{"formula": "Ag2FeSnS4", "sg": "I-4", "xc": "r2SCAN", "ρ [g/cm³]": 4.69, "cohesive energy (E_coh) [eV per atom]": 3.58, "measured": "Ag2FeSnS4 (hocartite, tetragonal, I-42m): density = 4.77 g/cm³"}
{"formula": "MnSeO3", "sg": "R3c, #161", "xc": "r2SCAN+U", "ρ [g/cm³]": 4.73}
{"formula": "NbBaCsSe4", "sg": "P21, #4", "xc": "PBE", "ρ [g/cm³]": 4.20, "cohesive energy (E_coh) [eV per atom]": 4.22}
{"formula": "Ru2TbSi2", "sg": "I4/mmm, #139", "xc": "r2SCAN", "ρ [g/cm³]": 8.37, "E_hull (compound itself excluded from the hull) [meV atom⁻¹]": -174, "density of states at the Fermi level [per eV per atom]": 0.42}
{"formula": "ZnSrOS", "sg": "P63mc, #186", "xc": "PBE", "ρ [g/cm³]": 4.25, "E_hull (compound itself excluded from the hull) [meV atom⁻¹]": -43, "cohesive energy (E_coh) [eV per atom]": 4.06}
{"formula": "Ba3Fe2O6", "sg": "I4/mmm", "xc": "r2SCAN", "ρ [g/cm³]": 6.02, "E_hull (compound itself excluded from the hull) [meV atom⁻¹]": -31, "cohesive energy (E_coh) [eV per atom]": 5.39}
{"formula": "Mo3LiNS5", "sg": "Cm, #8", "xc": "r2SCAN+rVV10", "ρ [g/cm³]": 4.80, "E_hull (compound itself excluded from the hull) [meV atom⁻¹]": 29, "cohesive energy (E_coh) [eV per atom]": 4.96}
{"formula": "CrAlSe3", "sg": "P-3m1, #164", "xc": "r2SCAN+rVV10", "ρ [g/cm³]": 4.64, "E_hull (compound itself excluded from the hull) [meV atom⁻¹]": 54, "cohesive energy (E_coh) [eV per atom]": 4.00}
{"formula": "LiIr3", "sg": "P63/mmc", "xc": "r2SCAN", "ρ [g/cm³]": 17.42, "E_hull (compound itself excluded from the hull) [meV atom⁻¹]": 181, "cohesive energy (E_coh) [eV per atom]": 5.75, "density of states at the Fermi level [per eV per atom]": 0.84}
{"formula": "Nb2Ti2C3S", "sg": "P63/mmc, #194", "xc": "r2SCAN", "ρ [g/cm³]": 6.14, "E_hull (compound itself excluded from the hull) [meV atom⁻¹]": -7, "cohesive energy (E_coh) [eV per atom]": 7.04, "density of states at the Fermi level [per eV per atom]": 0.30}
{"formula": "YSbSi2Se6", "sg": "R3, #146", "xc": "rev-vdW-DF2", "ρ [g/cm³]": 4.63}
{"formula": "Ga2Ca3P4", "sg": "C2/c, #15", "xc": "r2SCAN", "ρ [g/cm³]": 3.18, "E_hull (compound itself excluded from the hull) [meV atom⁻¹]": -3, "cohesive energy (E_coh) [eV per atom]": 3.88, "measured": "density = 3.174 g/cm³ (monoclinic, single crystal, 200 K, X-ray density)"}
{"formula": "BiIrSe2S", "sg": "Pnma", "xc": "r2SCAN+rVV10", "ρ [g/cm³]": 8.98, "E_hull (compound itself excluded from the hull) [meV atom⁻¹]": 35, "cohesive energy (E_coh) [eV per atom]": 4.15}
{"formula": "LaBO3", "sg": "Pnma", "xc": "r2SCAN", "ρ [g/cm³]": 5.30, "cohesive energy (E_coh) [eV per atom]": 7.07, "measured": "LaBO3 (high-temperature monoclinic, P21/m): density = 5.06 g/cm³ (directly measured density)"}
{"formula": "Ba2SrV2O8", "sg": "P-3", "xc": "PBE", "ρ [g/cm³]": 3.67, "E_hull (compound itself excluded from the hull) [meV atom⁻¹]": 78, "cohesive energy (E_coh) [eV per atom]": 5.97}
{"formula": "CsBr", "sg": "F-43m", "xc": "r2SCAN+rVV10", "ρ [g/cm³]": 2.68, "cohesive energy (E_coh) [eV per atom]": 2.98, "measured": "CsBr (CsCl structure, Pm-3m): density = 4.45 g/cm³ (293 K, X-ray); CsBr (Pm-3m): cohesive energy = 139.7 kcal/mol"}
{"formula": "LiNbVF6", "sg": "P42nm", "xc": "r2SCAN+U", "ρ [g/cm³]": 3.99, "E_hull (compound itself excluded from the hull) [meV atom⁻¹]": 83}
{"formula": "SnRhTa6", "sg": "Pm-3, #200", "xc": "PBE", "ρ [g/cm³]": 15.03, "E_hull (compound itself excluded from the hull) [meV atom⁻¹]": 58, "cohesive energy (E_coh) [eV per atom]": 7.34, "density of states at the Fermi level [per eV per atom]": 1.24}
{"formula": "VSbO4", "sg": "I41md", "xc": "r2SCAN+rVV10", "ρ [g/cm³]": 6.00, "E_hull (compound itself excluded from the hull) [meV atom⁻¹]": -5, "cohesive energy (E_coh) [eV per atom]": 5.33, "measured": "VSbO4 (P42/mnm): density = 5980 kg/m³"}
{"formula": "Ga2Mn3Lu3Si", "sg": "P-62m, #189", "xc": "r2SCAN", "ρ [g/cm³]": 8.44, "E_hull (compound itself excluded from the hull) [meV atom⁻¹]": 3, "cohesive energy (E_coh) [eV per atom]": 4.20, "density of states at the Fermi level [per eV per atom]": 0.42}
{"formula": "Ga3Zr2", "sg": "Fdd2, #43", "xc": "r2SCAN", "ρ [g/cm³]": 7.25, "E_hull (compound itself excluded from the hull) [meV atom⁻¹]": -3, "cohesive energy (E_coh) [eV per atom]": 4.67, "density of states at the Fermi level [per eV per atom]": 0.46}
{"formula": "Hf3Ir3B2As", "sg": "P-6", "xc": "r2SCAN", "ρ [g/cm³]": 15.60, "cohesive energy (E_coh) [eV per atom]": 7.07, "density of states at the Fermi level [per eV per atom]": 0.441}
{"formula": "ZrLi2P2", "sg": "P-3m1, #164", "xc": "r2SCAN", "ρ [g/cm³]": 3.25, "E_hull (compound itself excluded from the hull) [meV atom⁻¹]": -26, "cohesive energy (E_coh) [eV per atom]": 4.21, "density of states at the Fermi level [per eV per atom]": 0.03}
{"formula": "TlMg5", "sg": "Cm, #8", "xc": "r2SCAN", "ρ [g/cm³]": 3.83, "E_hull (compound itself excluded from the hull) [meV atom⁻¹]": 41, "cohesive energy (E_coh) [eV per atom]": 1.77, "density of states at the Fermi level [per eV per atom]": 0.36}
{"formula": "Na6MgF8", "sg": "Fm-3m", "xc": "r2SCAN", "ρ [g/cm³]": 2.73, "E_hull (compound itself excluded from the hull) [meV atom⁻¹]": 9, "cohesive energy (E_coh) [eV per atom]": 4.14}
{"formula": "PbNiLa4Sb3", "sg": "Immm, #71", "xc": "r2SCAN", "ρ [g/cm³]": 6.83, "E_hull (compound itself excluded from the hull) [meV atom⁻¹]": 56, "cohesive energy (E_coh) [eV per atom]": 4.58, "density of states at the Fermi level [per eV per atom]": 0.30}
{"formula": "Mo2MnN3", "sg": "P63/mmc, #194", "xc": "r2SCAN", "ρ [g/cm³]": 7.96, "cohesive energy (E_coh) [eV per atom]": 5.37, "density of states at the Fermi level [per eV per atom]": 0.24}
{"formula": "TiAg", "sg": "P4/mmm", "xc": "r2SCAN", "ρ [g/cm³]": 7.52, "E_hull (compound itself excluded from the hull) [meV atom⁻¹]": 48, "cohesive energy (E_coh) [eV per atom]": 3.78, "density of states at the Fermi level [per eV per atom]": 0.74}
{"formula": "Hf2Zr2Al2Si", "sg": "Cmmm", "xc": "r2SCAN", "ρ [g/cm³]": 7.88, "E_hull (compound itself excluded from the hull) [meV atom⁻¹]": 132, "cohesive energy (E_coh) [eV per atom]": 5.65, "density of states at the Fermi level [per eV per atom]": 0.50}
{"formula": "HgKAs", "sg": "P63/mmc, #194", "xc": "HSEsol", "ρ [g/cm³]": 5.95, "E_hull (compound itself excluded from the hull) [meV atom⁻¹]": -61}
{"formula": "CeN", "sg": "Fm-3m, #225", "xc": "r2SCAN", "ρ [g/cm³]": 7.81, "cohesive energy (E_coh) [eV per atom]": 6.08, "density of states at the Fermi level [per eV per atom]": 0.884, "measured": "density = 7.89 g/cm³, cohesive energy = 293 kcal/mol (six-coordinate structure)"}
{"formula": "A15 SnZr3", "xc": "PBE", "ρ [g/cm³]": 7.27, "E_hull (compound itself excluded from the hull) [meV atom⁻¹]": 15, "cohesive energy (E_coh) [eV per atom]": 5.80, "density of states at the Fermi level [per eV per atom]": 1.59}